Simulation summary

crystal	space group	theory	reflectivity at 450 nm [%]	reflectivity at 550 nm [%]	reflectivity at 633 nm [%]	reflectivity at 650 nm [%]
Ti2NbZn2	P-1, no. 2	r2SCAN	55	56	56	56
La2PdPtSn4	Amm2, no. 38	r2SCAN	48	47	50	50
Ca2MgRh2Sn3	Cm, no. 8	r2SCAN	43	47	47	47
PdPt3Se8	R-3m, no. 166	r2SCAN+rVV10	48	48	46	46
PdAu2Bi	Pmmn, no. 59	r2SCAN	58	61	65	65
CoPt3Bi8	P2/m	r2SCAN+rVV10	63	61	60	60
YScHf	Cmcm, no. 63	r2SCAN	56	53	54	53
Pa3Ni4Si4	Immm, no. 71	r2SCAN	45	54	54	54
Hf2AlN MAX phase	-	r2SCAN	55	46	47	47
BaZn2Ga2	I4/mmm, no. 139	r2SCAN	51	54	64	67
Pd2Cu2Zn7	Imm2, no. 44	r2SCAN	56	63	70	72
Mg2HfZr2	I4/mmm	r2SCAN	60	59	63	62
La4AgAuN	Cmcm, no. 63	r2SCAN	46	51	54	54
Ti4Ru3Cu	Pmmm	r2SCAN	57	54	52	52
Mn5AuS8	F-43m, no. 216	r2SCAN	34	30	32	31
2H-NbTe2	-	r2SCAN+rVV10	35	41	39	37